Computed values

Q: What does r²SCAN give for bcc W(110) with 7.9 O atoms per nm², deposited at random and annealed (mean of 2 samples, 114 Å² surface cell)?
A: The mean W-O bond length between added atoms and the substrate is 2.06 Å.